First-principles data

MgNb2O6 [P2/c] was studied in r²SCAN (remark: doubtful: it includes the strain energy of another functional's geometry), where its ΔE vs. Pbcn order equals 89.65 meV atom⁻¹.